{"compound": "PbCu5Pt2O12", "space_group": "Pn-3", "system": "(111) surface", "method": "DFT-r2SCAN", "surface energy [J/m²]": 1.12}
{"compound": "MnP-type palladium monogermanide", "space_group": "Pnma", "system": "(111) surface plane", "method": "DFT-r2SCAN", "surface energy [J/m²]": 1.12}
{"compound": "tetragonal N4Pa3Y", "space_group": "P4/nmm", "system": "(001) surface plane", "method": "DFT-PBEsol", "surface energy [J/m²]": 1.32}
{"compound": "B2 TiRu", "space_group": "Pm-3m", "system": "(221) surface", "method": "DFT-r2SCAN", "surface energy [J/m²]": 3.07}
{"compound": "OsBeSi", "space_group": "Pnma", "system": "(210) surface", "method": "DFT-r2SCAN", "surface energy [J/m²]": 1.27}
{"compound": "orthorhombic BaCa2O7Ru2", "space_group": "Cmc2_1", "system": "(011) surface plane", "method": "DFT-r2SCAN", "surface energy [J/m²]": 1.06}
{"compound": "triclinic H10MgRb2Si2Zn2", "space_group": "P-1", "system": "(011) surface plane", "method": "DFT-r2SCAN", "surface energy [J/m²]": 0.25}
{"compound": "cubic Ni2SiV3", "space_group": "Fd-3m", "system": "(110) surface plane, nonmagnetic calculation", "method": "DFT-PBEsol", "surface energy [J/m²]": 2.61}
{"compound": "triclinic Al5CsTe12Zn4", "space_group": "P1", "system": "(101) surface plane", "method": "r2SCAN+rVV10", "remark": "may be polar", "surface energy [J/m²]": 0.49}
{"compound": "monoclinic LuO6ScSr3", "space_group": "C2", "system": "(131) surface plane", "method": "DFT-r2SCAN", "surface energy [J/m²]": 0.57}
{"compound": "orthorhombic Ir4Pt4TaW3", "space_group": "Amm2", "system": "(102) surface plane", "method": "DFT-r2SCAN", "surface energy [J/m²]": 2.72}
{"compound": "tetragonal Li4S5Zn3", "space_group": "P-4m2", "system": "(101) surface plane", "method": "DFT-r2SCAN", "surface energy [J/m²]": 0.57}
{"compound": "monoclinic BaO4SiSr", "space_group": "P2_1/c", "system": "(100) surface plane", "method": "DFT-r2SCAN", "surface energy [J/m²]": 0.95}
{"compound": "triclinic MoO48Sn15TaZr7", "space_group": "P1", "system": "(1-11) surface plane", "method": "DFT-r2SCAN", "remark": "may be polar", "surface energy [J/m²]": 1.23}
{"compound": "monoclinic Al7As16CdGa7Pb", "space_group": "C2", "system": "(100) surface plane", "method": "DFT-r2SCAN", "remark": "may be polar", "surface energy [J/m²]": 0.73}
{"compound": "hexagonal CNb3Si3W2", "space_group": "P6_3/mcm", "system": "(21-30) surface plane", "method": "r2SCAN+rVV10", "surface energy [J/m²]": 2.70}